Formula; Theory; Remark; Log10 of the forward rate constant in s⁻¹ (200 °C); Log10 of the forward rate constant in s⁻¹ (300 °C); Log10 of the forward rate constant in s⁻¹ (400 °C); Log10 of the backward rate constant in s⁻¹ (300 °C, per site at unit coverages)
the reaction P2* → 2 P* on Ru(10-15); harmonic transition-state theory on rev-vdW-DF2; "this method missed its lab check on barriers; the saddle has no imaginary mode on a rigid slab"; 12.5; 12.5; 12.5; -3.0